First-principles data

Compound & System & Theory & Remark & Result \\
\hline
surface reaction CH3CO_ads → CH2CO_ads + H_ads on Ir(111) with 15.5 × 10¹⁴ cm⁻² of preadsorbed Zn & 1.03 nm² cell & rev-vdW-DF2 & not checked against measurements & reaction energy (each species adsorbed separately) 1.11 eV \\
C–C scission step star-C4* → CCC* + C* on the Ru (10-15) facet & star-C4: three bare carbon atoms around a fourth & optB88-vdW//rev-vdW-DF2 & not checked against measurements & reaction energy (each species adsorbed separately) -1.13 eV \\
the reaction SiClN(CH3)2* → N(CH3)2* + SiCl* on Si-terminated C54-TiSi2(111) & - & r2SCAN+rVV10//rev-vdW-DF2 & not checked against measurements & reaction energy (each species adsorbed separately) 0.17 eV \\
CH2(a) → CH(a) + H(a) on the Mo(111) facet & - & RPBE//rev-vdW-DF2 & not checked against measurements & reaction energy (each species adsorbed separately) -0.35 eV \\
a-SiO2 (normal density, bond-switching model) & reaction Si-O + NH3 → Si-NH2 + H-O of one molecule with one Si-O bond, at one 1.62 Å bond picked as typical, with the attacked Si bonded to 4 O, and the leaving O to 2 Si at an angle of 157° to the bond & PBE0-D3(BJ) on r2SCAN+rVV10 geometries & the same calculation in r2SCAN+rVV10 missed its lab check on reaction energies; the glass is a bond-switching model & reaction energy (from the free gas and the empty glass, negative if favourable) 1.31 eV \\
*CH2C(O)O + *O → *CHC(O)O + *OH on Rh(111) & - & r2SCAN+rVV10//rev-vdW-DF2 & not checked against measurements; the slab's lower magnetic state isn't used & reaction energy (each species adsorbed separately) 0.63 eV \\
reaction Mo(N(CH3)2)3(NH2)* → Mo(N(CH3)2)3(NH)* + H* on Mo/N-terminated β-Mo2N(001) & - & RPBE//rev-vdW-DF2 & this method puts whole depositions too far uphill & reaction energy (each species adsorbed separately) -0.41 eV \\
otherwise hydrogen-covered (000-1) face of 4H-SiC with bilayer steps & reaction SiH3* + H* → SiH2* + H2(g) (elimination from an adsorbed fragment; the group's H leaves with the other site's H, and its Si atom bonds to that site) at an atom of a step's edge and a top atom bonded to it (Si-SiH3 and C-H), 2.62 nm² cell & HSE06-D3(BJ)//r2SCAN+rVV10 & not checked against measurements & reaction energy (to the separated products) 2.18 eV; reaction energy (to the adsorbed products, before desorption) 2.11 eV; desorption energy of the gaseous product 0.08 eV \\
dissociation of adsorbed Al(CH3)Br2 into Al(CH3)Br* and Br* on Al-terminated Al3Ta(110) & - & optB88-vdW//rev-vdW-DF2 & this method puts whole depositions too far uphill & reaction energy (each species adsorbed separately) 0.39 eV \\
bare copper(111) & reaction SiH3(nBu) → SiH2(nBu)* + H* (SiH3(nBu) = butylsilane), 0.88 nm² cell & rev-vdW-DF2//r2SCAN+rVV10 & not checked against measurements & reaction energy (from the separated reactants to the adsorbed products, with the surface annealed) -0.99 eV \\
surface reaction AlH(CH3)2_ads → AlH(CH3)_ads + CH3_ads at the Al/Ni-terminated (110) surface of NiAl & - & RPBE//rev-vdW-DF2 & this method puts whole depositions too far uphill & reaction energy (each species adsorbed separately) 0.39 eV \\
CH3NHCHCH2(a) → CH3NHCCH2(a) + H(a) on the Ni(111) facet & - & r2SCAN+rVV10//rev-vdW-DF2 & not checked against measurements & reaction energy (each species adsorbed separately) -0.08 eV \\
dissociation of adsorbed SiHCl into SiH* and Cl* on Si-terminated NbSi2(10-12) & - & rev-vdW-DF2 & not checked against measurements & reaction energy (each species adsorbed separately) -0.53 eV \\
the reaction SiHF3* → SiF3* + H* on Si-terminated hexagonal MoSi2(10-11) & - & r2SCAN+rVV10//rev-vdW-DF2 & not checked against measurements & reaction energy (each species adsorbed separately) -0.88 eV \\
amorphous TiO2 with 4.1 OH per nm² & reaction HfI4 → HfI3* + I*, 1.46 nm² cell & optB88-vdW//r2SCAN+rVV10 & not checked against measurements; one patch of a glass that a learned potential made; other bonds change too & reaction energy (from the separated reactants to the adsorbed products) -1.57 eV \\
splitting of surface-bound PO into adsorbed oxygen and phosphorus atoms on Al/Rh-terminated RhAl(110) & - & rev-vdW-DF2 & not checked against measurements & reaction energy (each species adsorbed separately) 0.02 eV \\